Computed values

When the aqueous conversion of [Ti(PO4)(OH)3(H2O)]²⁻ (octahedral, singlet, ligand bound by 2 phosphoryl O) to [Ti(PO4)(OH)3]²⁻ (trigonal bipyramidal, singlet, ligand bound by 2 phosphoryl O) (balanced by liquid water; ligand, in any protonation state: phosphate) is calculated with ωB97M-V/SMD//B3LYP-D4 with 12 explicit outer waters and a learned potential's vibrations (remark: not checked against measurements; unsure by about 10 kJ/mol), the ΔG⦵ at 25 °C is 13.0 kJ/mol. When 2H-WS2 (P63/mmc) with Ta on 2% of the W sites (3.7×10²⁰ cm⁻³) (bulk layered crystal, periodic array of neutral dopants, at the undoped r2SCAN+rVV10 lattice, no spin-orbit coupling) is calculated with TASK on r2SCAN+rVV10 geometries (remark: not checked against measurements), the penetration of the Fermi level into the valence band is 0.256 eV and the height of the conduction-band minimum (CBM) above the Fermi energy is 1.595 eV. We ran ωB97M-V//ωB97X-D3(BJ) on gaseous CuCl(NCMe) (name: (acetonitrile)chlorocopper) (remark: not checked against measurements; the double hybrid and the other functionals disagree) and found that its vertical IP is 8.77 eV. When a C atom (in a molecule with no bond to the surface; bonded to 3 H and C; 1.5 Å above the adsorbate-free surface's top heavy atom) of intact adsorbed (3-aminopropyl)triethoxysilane on amorphous SiO$_{2}$ with 4.1 Si-CH$_{3}$ groups/nm² (coverage 0.69 per nm²) is calculated with HSE06 ΔSCF on r2SCAN+rVV10 geometries (remark: its lab check passed, but had no case like this; one small patch, and a learned potential made the glass), the C 1s core-level binding energy (CLBE, from the surface's pre-adsorption vacuum level, aligned to one measured peak) is 289.62 eV. When gaseous BMeBr (name: bromo(methyl)boron) is calculated with binary-encounter-Bethe (BEB) theory on Hartree-Fock orbitals with an ωB97M-V threshold (remark: not checked against measurements), the Maxwellian electron-impact ionization rate coefficient at T$_{e}$ = 2 eV is 4e-16 m³/s, the Maxwellian electron-impact ionization rate coefficient at T$_{e}$ = 3 eV is 2.6e-15 m³/s, the Maxwellian electron-impact ionization rate coefficient at T$_{e}$ = 5 eV is 1.4e-14 m³/s and the Maxwellian electron-impact ionization rate coefficient at T$_{e}$ = 10 eV is 6.8e-14 m³/s. We ran r2SCAN+rVV10 on a free-standing (110) slab of tetragonal (P42/nmc) HfO$_{2}$ with 6 cation layers (indexed on a 3.6 × 3.6 × 5.2 Å cell, with 1 HCl taken up on each face per 26 Å² cell) (remark: not checked against measurements; the film left that phase as it relaxed, and what it became depends on the search; the bare film was held to its symmetry) and found that its reaction energy per HCl taken up by the bare film (negative if exothermic) is -3.189 eV. We ran RPBE on rescaled rev-vdW-DF2 geometries on a single Ti_Si defect 3.1 Å beneath the Si-terminated (111) surface of C54-TiSi$_{2}$ (axes a < b < c) (remark: the same calculation in rev-vdW-DF2 missed its lab check on pure metals; the clean surface is partly reconstructed) and found that its E$_{sub}$ (Ti replacing Si, solid Ti and Si as references) is 0.31 eV and its segregation energy relative to the equivalent site 4.4 Å below the surface (negative if this site is favored) is -0.47 eV. We ran r2SCAN on Y on Ga's site in β-Ga2O3 [C2/m] (octahedral Ga site, neutral) and found that its Y–O distance to the 3 nearest O neighbors is 2.15 angstrom, its k$_{stretch}$(Y–O) for the 3 nearest O atoms is 8.8 eV/Å², its d(Y–O) for the 4th nearest O atom is 2.26 angstrom, its Y–O stretching force constant for the 4th nearest O atom is 5.0 eV/Å², its yttrium–oxygen separation for the 5th to 6th closest neighbouring oxygen atoms is 2.30 angstrom and its radial spring constant between yttrium and the 5th to 6th closest oxygen atoms is 3.7 eV/Å². When the reaction Zn(CH3)2(g) → ZnCH3* + CH3* (dissociative adsorption; ZnCH3 goes to the Ga atom and CH3 to the As atom) at the two atoms of one dimer (bare Ga and bare As) on (001)-oriented GaAs with a clean c(4×4)α surface (the dimer is the middle one of its block, 1.28 nm² cell) is calculated with rev-vdW-DF2//r2SCAN+rVV10 (remark: not checked against measurements), the reactant adsorption energy (negative if bound) is -0.33 eV and the ΔE$_{rxn}$ from the separated reactants to the product is -0.88 eV. When one Ar atom in amorphous GeS2 (at one cell's bottleneck, in a ring of 9 Ge and 9 S atoms, centred 2.43 Å from the nearest atom of the undisturbed glass, closest contact Ar to S 3.12 Å, at the transition state) is calculated with r2SCAN+rVV10 (remark: a learned potential made the glass; the top is approximate, as no saddle converged), the argon partial charge from Bader analysis is -0.03 e, the Δr$_{max}$ of the host atoms is 0.70 angstrom and the glass strain energy is 0.27 eV. We ran B2GP-PLYP-D3(BJ)//ωB97X-D3(BJ) on the gas-phase dissociative electron attachment e⁻ + HfCl2(NEtMe) → HfCl2 + NEtMe⁻ (remark: not checked against measurements; spin-contaminated) and found that its thermochemical onset at 0 K is 3.62 eV. When polar orthorhombic (Pca21) Hf0.5Zr0.5O2 ((101) film at +3% biaxial strain, one quasi-random Hf16Zr16O64 cell, single domain, axis 1 the long one and 3 along the polarization as counted from fluorite) is calculated with r2SCAN+rVV10 (remark: functionals disagree widely), the clamped-ion piezoelectric constant e33 is 0.60 C/m2 and the ionic contribution to the piezoelectric coefficient e33 is -2.89 C/m2. We ran rev-vdW-DF2 on trimethyl(pyrrolidino)silane adsorbed on bare W(110) (coverage 0.88 per nm², intact) and found that its shortest interfacial N-W bond, adsorbate N to substrate W is 2.52 angstrom. We ran HSE06 on a Si dangling bond (backed by three Si, a model of the Pb1 centre) near the interface of SiO2 on Si(001) (0.7 Å into the Si from interface 2, Fermi level at the VBM of Si, against H2 molecules) (remark: one site in one model; not checked against measurements) and found that its defect formation energy from the H-passivated site, charge state +1 is 1.36 eV, its defect formation energy from the H-passivated site, charge state 0 is 1.22 eV and its defect formation energy from the H-passivated site, charge state -1 is 2.16 eV. When the complex formed by a F-for-C substitution and a vacancy on the Si sublattice in 4H-silicon carbide [P6$_{3}$mc] (on the hexagonal site of C and the quasi-cubic site of Si, net spin 0 μB at charge -1 and 1 μB at charge -2, in a metastable form at charge -2) is calculated with HISS (remark: such values missed their lab check), the emission FWHM at 0 K for hole capture in charge state -2 is 0.49 eV. When wurtzite-structure AlN containing 16.7 at.% calcium and 16.7 at.% hafnium relative to total cations ((0001) film at -3% biaxial strain, one quasi-random Al32Ca8Hf8N48 cell, single domain) is calculated with r2SCAN+rVV10 (remark: this method missed its lab check), the piezoelectric modulus d$_{33}$,f of a laterally clamped film along the surface normal is 3.65 pm/V. When a Te-for-O substitution in bixbyite indium oxide [Ia$\bar{3}$] (charge 0) is calculated with r2SCAN (remark: such values missed their lab check), the initial-state O 1s core-level binding energy shift relative to the pristine crystal for an atom 2.7 Å from the defect center is -0.40 eV, the initial-state O 1s core-level binding energy shift relative to the pristine crystal for an atom 3.0 Å from the defect center is -0.06 eV, the initial-state O 1s core-level binding energy shift relative to the pristine crystal for an atom 3.1 Å from the defect center is -0.08 eV, the initial-state O 1s BE shift vs. pristine bulk (one atom at 3.2 Å from the defect center, lower-valued of 2 distinct environments there) is -0.19 eV, the O 1s BE(defective) − BE(pristine), initial state only, 2-atom mean for the higher-valued of 2 kinds of site at 3.2 Å from the defect centre is -0.11 eV and the initial-state O 1s core-level binding energy shift relative to the pristine crystal for an atom 3.3 Å from the defect center is 0.05 eV. When an O atom (neighbours In at 2.07 Å (which has 6 O), In at 2.09 Å (6 O), In at 2.12 Å (5 O)) in amorphous 1:2:1 indium-gallium-zinc oxide (defect-free, quenched sample 1, 1 eV broadening, energy scale calibrated to ZnO's measured peak) is calculated with LAK with a full core hole on r2SCAN geometries (remark: such values missed their lab check; a learned potential made the glass), the leading-edge position of the O K-edge XAS at σ$_{abs}$ = 0.25 Mb is 531.56 eV, the centre of gravity of the oxygen K-edge X-ray absorption spectrum over 528–548 eV is 538.28 eV, the O K-edge XAS peak position (1st of 3 peaks) is 533.8 eV, the energy of the 2nd of 3 peaks in the O K-edge XANES is 536.7 eV and the photon energy at the 3rd of 3 O K-edge absorption maxima is 547.0 eV. When the gas-phase ion-pair formation e⁻ + NEt → C2H5⁻ + N⁺ + e⁻ (parent molecule: ethylnitrene) is calculated with PBE0-D3(BJ)//ωB97X-D3(BJ) (remark: not checked against measurements), the thermochemical onset at 0 K is 18.34 eV. We ran HISS on a vacancy on the Hf sublattice in hafnon (hafnium silicate) (net spin 2 μB at charge +2 and 1 μB at charge +1, in a metastable form at charge +1) (remark: such values missed their lab check) and found that its relaxation energy in charge state +2, from the equilibrium geometry of charge state +1 is 1.56 eV, its Huang–Rhys factor on the q = +2 potential energy surface, starting from the q = +1 structure is 38, its 1D effective phonon energy ħΩ, charge +2, +2/+1 CCD is 36 meV, its relaxation energy in charge state +1, from the equilibrium geometry of charge state +2 is 1.65 eV, its Huang–Rhys factor on the q = +1 potential energy surface, starting from the q = +2 structure is 34 and its 1D effective phonon energy ħΩ, charge +1, +2/+1 CCD is 44 meV. When an O atom (neighbours Zn at 1.93 Å (which has 4 O), In at 2.05 Å (5 O), In at 2.17 Å (5 O)) in amorphous 1:1:2 indium-gallium-zinc oxide (defect-free, quenched sample 2, 1 eV broadening, energy scale calibrated to ZnO's measured peak) is calculated with r2SCAN with a full core hole (remark: such values missed their lab check; a learned potential made the glass), the leading-edge position of the O K-edge XAS at σ$_{abs}$ = 0.25 Mb is 531.29 eV, the centre of gravity of the oxygen K-edge X-ray absorption spectrum over 528–548 eV is 538.31 eV, the O K-edge XAS peak position (1st of 2 peaks) is 532.8 eV and the energy of the 2nd of 2 peaks in the O K-edge XANES is 536.9 eV. When O migration by the interstitial mechanism in Pt [Fm-3m] (path: the lowest for long-range travel) is calculated with PBEsol (remark: this method missed its lab check), the migration volume (positive if pressure raises the barrier) is 0.7 Å3, the biaxial strain sensitivity of the activation energy for migration, (111) plane, tension positive, signed minimum over orientations is -16 meV/%, the dE_m/dε for in-plane biaxial strain, (111) plane (ε > 0 in tension, max. over orientations) is -4 meV/%, the lowest (signed) strain coefficient of the migration energy among orientations, under uniaxial tension along [100] is -31 meV/% and the max. dE_m/dε over orientations (uniaxial stress ∥ [100], tensile ε > 0) is 55 meV/%. When AlBrI$_{2}$* → AlI$_{2}$* + Br* on the Al-terminated Al$_{3}$Ti(110) surface is calculated with r2SCAN+rVV10//rev-vdW-DF2 (remark: the same calculation in rev-vdW-DF2 missed its lab check), the activation barrier relative to the adsorbed reactant is 0.10 eV and the apparent activation energy relative to the gas-phase reactant is -2.32 eV. When La3V2N6 [I4/mmm] (r2SCAN structure) is calculated with r2SCAN + Boltzmann transport with a constant mean free path (remark: this method missed its lab check; so anisotropic that a polycrystal's value can lie far from the mean), the apparent Hall density at T = 295 K based on the magnitude of the average R$_{H}$ is 0.401 ×10²² cm⁻³ and the Hall mobility μ$_{H}$ at 295 K per nanometer of mean free path is 4.97 cm² V⁻¹ s⁻¹. We ran PBE0-D3(BJ)//ωB97X-D3(BJ) on gaseous CoF4 (name: cobalt tetrafluoride) (remark: not checked against measurements) and found that its vertical IP is 14.40 eV, its vertical electron affinity EA_v is 5.01 eV, its adiabatic electron affinity is 5.42 eV and its VDE (anion) is 5.87 eV. When a N-for-O substitution in magnesium oxide (MgO) (charge +2, spin 1/2, about C2v symmetry, nucleus: Mg with 5 O at 1.93 to 2.16 Å and 1 N at 1.98 Å, 1.98 Å from the atom with the most spin, mean of 2 alike) is calculated with PBEsol on HSE06 geometries (remark: this charge is never the stable one; the isotropic part lacks core polarization), the ²⁵Mg isotropic hyperfine coupling constant is 2.02 MHz and the magnesium-25 anisotropic HFCC b defined by A∥ = a$_{iso}$ + 2b is -0.27 MHz. We ran ωB97M-V//ωB97X-D3(BJ) on the gas-phase dissociation AlHMeCl⁻ → AlMeCl + H⁻ (remark: not checked against measurements) and found that its dissociation energy at 0 K is 3.19 eV. We ran DLPNO-CCSD(T)/CBS//B3LYP-D4 plus ωB97M-V/SMD solvation on the aqueous reaction with reactants H$_{2}$O and GeH(GeH$_{3}$)$_{3}$ and products GeH$_{4}$ and GeH(OH)(GeH$_{3}$)$_{2}$ (undissociated molecules at 1 mol/L in pure water, no explicit solvent) (remark: checked against only a few measurements) and found that its change in Gibbs energy on reaction at 25 °C is 21.9 kJ/mol. When the Al-terminated θ-CuAl$_{2}$(110)/O/Al$_{2}$-terminated θ-CuAl$_{2}$(110) junction with 3.3 O atoms/nm² (listed from the bottom up, close-packed rows parallel) is calculated with r2SCAN (remark: this method missed its lab check; an idealized interface), the work of separation at the weakest cut is 2.20 J m-2. When H$_{2}$PO$_{4}$⁻-assisted hydrolysis of the Si–O bond in Si(OSiH$_{3}$)$_{2}$F-OSiH$_{3}$ (SiO$_{2}$ cluster model) in aqueous solution (3 further explicit waters, etchant at 1 mol/L, associative path) is calculated with LC-ωPBE-D3(BJ)/SMD//B3LYP-D4 (remark: this method missed its lab check; in ωB97M-V/SMD it lies below a neighboring minimum, so is no barrier from that side), the free energy of the H-transfer transition state TS3 relative to the isolated reactants at 25 °C is 35.9 kJ/mol. We ran r2SCAN on an In atom (bonded to 5 O; 3.65 Å from the defect) at interstitial H (charge -1; as H on metal; nearest metals Zn at 1.7 Å, Zn at 1.9 Å, Zn at 2.1 Å, Ga at 2.7 Å and Zn at 2.7 Å) in low-density amorphous InGaZnO$_{4}$ (5.53 g/cm³) (remark: not checked against measurements; a learned potential made the glass; usually not the lowest form at this charge; without the cell's charged background, about 0.2 eV higher per unit of positive charge; with the core hole its sign may differ) and found that its In 1s binding energy shift without final-state effects, relative to the In average in the defect-free film is -0.41 eV and its initial-state contribution to the In 1s binding energy shift, referenced to the same atom with no defect present is -0.07 eV. When an anatase-based superlattice with TiO$_{2}$ and HfO$_{2}$ layers parallel to the (001) plane (1 and 1 cation planes in turn, stress-free, space group C2, the ideal anatase cell's axes a ≤ b) is calculated with LDA (remark: not checked against measurements), the unit-cell edge length a is 3.866 angstrom, the lattice constant b is 3.866 angstrom, the length of lattice vector c is 9.951 angstrom, the unit-cell volume per formula unit (V/Z) is 37.17 Å3 and the largest departure of a unit-cell angle from 90° is 0.5 °.